Calculated properties

compound & symmetry & system & method & result \\
\hline
AgLi5Cl6 & C2/m & +1% (010) biaxial strain & LDA & longest distance from Cl to its first shell of neighbours 2.659 Å; strain normal to the (010) plane -0.794 % \\
ZrHfCl8 & P-1 & - & PBE+D3(BJ) & longest distance from Cl to its first shell of neighbours 2.681 Å \\